Simulation summary

AgF4Na (I4/mcm, no. 140) / DFT (r2SCAN) / heat of formation: -1.89 eV/atom
ZnZrF6 (Fm-3m) / DFT (r2SCAN) / shear modulus: 33 GPa / Young's modulus E: 89 GPa